Calculated properties

Compound & System & Theory & Remark & Surface stress along the cell's 6.02 Å edge (positive if tensile) [N/m] & Surface stress perpendicular to the cell's 6.02 Å edge (positive if tensile) [N/m] & Magnitude of the shear surface stress along the cell's 6.02 Å edge [N/m] \\
\hline
free-standing rock-salt (Fm-3m) ZnO(110) slab with 10 cation layers & 2×2 cell, with 5 H2O taken up on each face per 51 Å² cell & r2SCAN+rVV10 & not checked against measurements & -2.48 & -1.57 & 0.41 \\